P42/mnm CrO2(101) on P63/mmc Ta3AlC2(0001) by r2SCAN+rVV10 -> work of separation 4.93 J/m², shortest distance across 1.97 Å, contact potential 0.73 eV